Simulation summary

a Si vacancy near the interface of SiO2 on the polar faces of 4H-SiC (model 4), 1.3 Å into the 4H-SiC from interface 2, the C face, (000-1), of 4H-SiC against SiO2, at a site bonded to 4 C by DFT-HSE06 (remark: one site in one model; one charge is only metastable; the defect moves or rebonds away from this site; this method missed its lab check; includes rebonding) -> vertical (-3 → -2) level relative to the valence band maximum of 4H-SiC 2.47 eV, relaxation energy after the vertical transition from charge -3 to -2 1.78 eV, ΔQ (-2/-3) 11.9 amu^½ Å